formula; case; method; mean nearest-neighbor separation [Å]; z_max − z_min of the atomic positions [Å]; distance from nickel to the closest atom in its first coordination shell [Å]; distance from Ni to its farthest first-shell neighbor [Å]
NiSe; nanosheet, biaxially strained in plane by +4%; PBEsol; 2.316; 2.422; 2.316; 2.792